Computed values

Q: What does r2SCAN+rVV10 give for Sn (100)/ZnSe (110)?
A: The shortest distance across is 2.77 Å and the interface dipole is -0.70 eV.

Q: What does r2SCAN+rVV10 with HSE06 band edges give for the Ru2Si (001)/SnO2 (110) interface (remark: this method failed a lab check: a barrier's change between two metals on one substrate)?
A: The electron barrier is -0.23 eV and the hole barrier is 3.08 eV.